Computed values

| crystal | symmetry | theory | ρ_calc [g/cm³] | mean nearest-neighbour distance [angstrom] | lattice parameter along the a axis [angstrom] | ⟨dNN⟩ (Hg site, 4-fold coordination) [angstrom] |
|---|---|---|---|---|---|---|
| Hg8SeTe7 | Fmm2 | r²SCAN | 7.688 | 2.799 | 9.234 | 2.828 |